Task: estimate the transition-state theory on rev-vdW-DF2//r2SCAN+rVV10 result for tricarbonyl(trimethylenemethane)ruthenium adsorbed on a full inhibitor layer of butanoic acid (bound by nPrCOOH + OH* → C4H7O2* + H2O; 0.7 per nm²) on methylated amorphous SiO2 (a model of SiOCH), with 2.8 Si-CH3 and 1.4 OH per nm² (1.45 nm² cell, gas at 10 Pa) (remark: not checked against measurements; one patch of a glass that a learned potential made; the slab may have a lower form; with estimated vibrations).
Answer: base-10 logarithm of the equilibrium fractional coverage of the intact adsorbate at 250 °C, without reactions -9.9

Q: What does PBEsol + Landauer transport give for the bcc Mo(110) / 4 atomic planes of fcc Ir(111) / bcc Mo(110) junction (listed from the bottom up, matched at 14:15:14 surface cells, strained by up to 1.5%, each crystal's close-packed rows turned from the last one's by 11° then 11°) (remark: the same calculation in r2SCAN missed its lab check on sharp joins of pure metals; an idealized interface)?
A: The specific resistance (resistance × area) is 1.58 fΩ m², the electron reflection coefficient R (mean) is 65.5 % and the G/A (Landauer) is 0.4160 ×10¹⁵ S/m².

Task: estimate the RPBE on rescaled PBEsol geometries result for the hexagonal Ru(101̄1) surface (space group P6₃/mmc) (non-reconstructed, terrace with the narrow spacing between its top two layers) (remark: not checked against measurements).
Answer: surface formation energy 2.67 J m-2

Q: What does binary-encounter-Bethe (BEB) theory on Hartree-Fock orbitals with an ωB97M-V threshold give for gaseous WO2(OMe) (name: methoxodioxotungsten) (remark: not checked against measurements; Hartree-Fock's electronic state may differ from DFT's)?
A: The total electron-impact ionization cross section at 10 eV is 0.0379 Å², the total electron-impact ionization cross section at 12 eV is 0.176 Å², the total electron-impact ionization cross section at 15 eV is 0.734 Å², the total electron-impact ionization cross section at 20 eV is 2.66 Å², the total electron-impact ionization cross section at 30 eV is 5.97 Å² and the total electron-impact ionization cross section at 50 eV is 9.11 Å².

Q: What does DFT-PBEsol give for rutile TiO2 with 2 Ga for Ti and 1 O vacancy in 16 formula units (lowest arrangement found, stress-free, space group Cm, the ideal rutile cell's axes a ≤ b, single domain at 0 K and fixed strain) (remark: the same calculation in r2SCAN+rVV10 missed its lab check; functionals disagree on how polar it is; the cell is polar, so this may be a frozen ferroelectric's response; undoped rutile TiO2 comes out much too soft)?
A: The orientationally averaged static dielectric constant is 183, the static dielectric constant along a is 155, the static dielectric tensor component ε_bb is 155 and the static permittivity ε_c is 241.

Q: What does PBEsol on HSE06 geometries give for a gallium self-interstitial (Gaᵢ) in monoclinic InGaZnO₄ (space group P2/m) (Ga and Zn ordered in rows, charge +2, spin 1/2, about Cs symmetry, nucleus: O with 2 Ga at 1.93 to 2.03 Å and 2 In at 2.27 Å, 3.07 Å from the atom with the most spin) (remark: this charge is never the stable one)?
A: The ¹⁷O A_iso is -66.7 MHz, the ¹⁷O axial hyperfine parameter b with A∥ = a + 2b is -7.24 MHz, the electric quadrupole interaction constant eQV_zz/h of O-17 is -2.03 MHz and the spin density integrated over the atom's Voronoi cell is 0.056 electrons.

Task: estimate the HSE06 ΔSCF result for a Si atom (bonded to 4 O at 1.59 to 1.61 Å; 6.1 Å into the amorphous SiO2 from the interface) in a stack of SiO2 on Si(001) under 1.5% biaxial compression (remark: atoms' shifts narrowly missed their lab check; one small model of the interface; the frozen core made Si's shifts 12% too large in test molecules; includes this model's interface dipole).
Answer: Si 2p core-level shift with respect to the mean binding energy in the silicon interior 4.04 eV

Task: estimate the HSE06 on r2SCAN geometries result for a Zn atom (bonded to 5 O; 3.82 Å from the defect) at interstitial H (charge +1; as a hydroxyl; nearest metals Zn at 2.3 Å, Zn at 2.4 Å, Zn at 2.4 Å, Zn at 2.5 Å and Zn at 2.9 Å) in amorphous indium zinc oxide with an atomic In:Zn ratio of 1:5 (remark: such values missed their lab check; a learned potential made the glass; includes a lasting rearrangement of the glass; the sign means little, as η is near 1).
Answer: ⁶⁷Zn NMR quadrupolar coupling parameter C_Q 16.7 MHz

Q: What does PBE0-D3(BJ)//ωB97X-D3(BJ) give for the gas-phase dissociative ionization e⁻ + Si(vinyl)Cl3 → SiCl3 + C2H3⁺ + 2 e⁻ (remark: not checked against measurements)?
A: The thermodynamic threshold (T = 0 K) is 12.83 eV.

Q: What does ωB97M-V/SMD//B3LYP-D4 with no outer waters give for [CrCl₄(OH)(H₂O)]²⁻(aq) (octahedral, spin multiplicity 4)?
A: The smallest Cr–Cl Wiberg bond index (WBI) is 0.38, the max. WBI(Cr–Cl) is 0.53, the WBI(Cr–OH) is 0.58 and the Cr–OH₂ bond order (Wiberg) is 0.23.

Q: What does DFT-r2SCAN give for the hydrogen-nitrogen pair (Hᵢ–N_{O}) in periclase (MgO) (charge 0, C3v symmetry, atom: the defect's H, with 1 N and 3 Mg as neighbours)?
A: The H···A distance (A = nearest acceptor faced by N–H, here O) is 2.23 angstrom, the donor–acceptor distance d(N···O) for the closest acceptor faced by N–H is 2.97 angstrom and the θ(N-H...O) to the closest acceptor in front of the N-H bond is 130 deg.

Q: What does LAK on r2SCAN geometries give for an O atom (bonded to 3 In; to 4 In without the defect; 2.70 Å from the defect) at an O vacancy (charge +2; the missing O was bonded to 4 In; nearest metals In at 1.8 Å, In at 2.2 Å, In at 2.2 Å, In at 2.8 Å and In at 3.6 Å) in amorphous mixed oxide of indium, gallium and zinc in the atomic proportions 5:1:6 (remark: such values missed their lab check; a learned potential made the glass; includes a lasting rearrangement of the glass)?
A: The C_Q (e²qQ/h) of ¹⁷O is 4.33 MHz.

Q: What does LAK + Boltzmann transport with a constant mean free path give for tetragonal RhHg₂ (space group P4/mmm) (r2SCAN lattice parameters and atomic positions) (remark: the same calculation in r2SCAN missed its lab check)?
A: The single-band carrier concentration at 295 K from the absolute value of the mean R_H is 3.83 ×10²² cm⁻³ and the μ_Hall/ℓ (T = 295 K, MFP ℓ in nm) is 1.02 cm² V⁻¹ s⁻¹.

Task: estimate the r2SCAN + defect scattering theory result for Ta on Al's site in Al (space group Fm-3m).
Answer: residual resistivity increase per at.% of defects, dilute limit 7.50 μΩ cm per at.%

Q: What does DD-r2SCAN give for Ru on Ga's site in zinc-blende GaP (space group F-43m) (net spin 1 μB at charge 0 and 2 μB at charge -1) (remark: the spin is unsure)?
A: The (0/-) level relative to the valence band maximum is 1.41 eV and the (0/-) level's depth below the conduction band minimum is 0.94 eV.

Q: What does DFT-r2SCAN give for an O atom (neighbours Zn at 1.90 Å (which has 4 O), In at 2.15 Å (5 O), In at 2.17 Å (6 O), In at 2.35 Å (6 O)) in amorphous mixed oxide of indium, gallium and zinc in the atomic proportions 3:1:2 (defect-free quenched configuration #3) (remark: not checked against measurements; a learned potential made the glass)?
A: The O 1s XPS binding energy shift (initial-state approximation) referenced to the mean of all O sites in the defect-free film is 0.65 eV.